{"compound": "Hf3ZrO8", "space_group": "Pmm2", "system": "+1.6% biaxial strain in the (001) plane", "method": "HSE06@PBE", "calculated band-gap energy [eV]": 6.09}
{"compound": "NaGeNO", "space_group": "Pca21, No. 29", "system": "+4.5% shear deformation between [001] and [010]", "method": "GGA-PBE", "conduction-band effective mass [m_e]": 0.33}
{"compound": "InGaAl2N4", "space_group": "P3m1", "system": "+1% biaxial strain in the (0001) plane", "method": "GGA-PBE", "cell volume per atom [Å³ per atom]": 12.4}
{"compound": "HfTiC2", "space_group": "C2/m", "method": "MS2", "density of states within about 0.2 eV of the Fermi energy [states/eV per atom]": 0.133}
{"compound": "Pb3C2Ge", "space_group": "P3m1, No. 156", "method": "revTPSS", "density of states within about 0.2 eV of the Fermi energy [states/eV per atom]": 0.229}
{"compound": "Mo2S3Se", "space_group": "P21/m", "system": "+2.4% biaxial strain in the (001) plane", "method": "rev-vdW-DF2", "cell volume per atom [Å³ per atom]": 19.3}
{"compound": "cubic PbHfO3", "method": "revTPSS", "remark": "doubtful", "hole eff. mass (directional harmonic avg.) [m_e]": 0.460}
{"compound": "MnGa2SiO6", "space_group": "P-6m2, No. 187", "system": "pressurized to 9 GPa", "method": "PET-OMat-S (machine-learned potential)", "cell volume per atom [Å³ per atom]": 10.3}
{"compound": "Pb2ZrSnO6", "space_group": "P4mm", "method": "GGA-PBEsol", "conduction-band effective mass [m_e]": 0.37}
{"compound": "strontium ruthenium hafnium oxide (SrRu2HfO6)", "space_group": "Fm-3m, No. 225", "method": "SevenNet-0 (machine-learned potential)", "G_VRH [GPa]": 20.98, "Hill-averaged Young's modulus [GPa]": 60.77, "second-order elastic constant C11 [GPa]": 259.1, "second-order elastic constant C12 [GPa]": 163.7, "second-order elastic constant C44 [GPa]": 11.20}
{"compound": "lead niobium tin oxide (Pb2NbSnO6)", "space_group": "I4/m, No. 87", "method": "WC", "enthalpy of formation [eV per atom]": -1.85}
{"compound": "tantalum niobium nitride (Ta2Nb3N5)", "space_group": "Cm, No. 8", "method": "GGA-PBE", "density of states within about 0.2 eV of the Fermi energy [states/eV per atom]": 0.075}
{"compound": "Pb4S3Se", "space_group": "R-3m, No. 166", "method": "GGA-PBEsol", "cell volume per atom [Å³ per atom]": 26.4}
{"compound": "B2 TiCu", "system": "at the lattice parameters of TiRu", "method": "MACE-MPA-0 (machine-learned potential)", "G_VRH [GPa]": 24.08, "Hill-averaged Young's modulus [GPa]": 67.52, "second-order elastic constant C11 [GPa]": 116.3, "second-order elastic constant C12 [GPa]": 114.0, "second-order elastic constant C44 [GPa]": 74.96, "measured": "unstrained TiCu (amorphous): Young's modulus 98.6 GPa (metallic glass)"}
{"compound": "titanium oxide (TiO2)", "space_group": "Fd-3m, No. 227", "system": "biaxially strained by -2.25% in the (110) plane, cell otherwise fixed", "method": "GFN1-xTB (tight binding)", "conduction-band effective mass [m_e]": 1.64, "measured": "unstrained TiO2 (anatase, I41/amd): electron mass 1 m_e (approximate)"}
{"compound": "Sb3B5As8", "space_group": "Pm, No. 6", "method": "PET-MAD-S 1.6 (machine-learned potential)", "remark": "without LO-TO splitting", "highest phonon wavenumber at q = 0 (without LO–TO splitting) [cm^-1]": 797}